Task: estimate the PET-OMat-S (machine-learned potential) result for ZrTiMn<sub>4</sub> (F-43m, #216).
Answer: formation energy -0.3 eV/atom

Q: What does LDA give for ZrNiSi2 (P4/nmm) (remark: doubtful: it includes the strain energy of another functional's geometry)?
A: The formation energy is -0.7 eV/atom.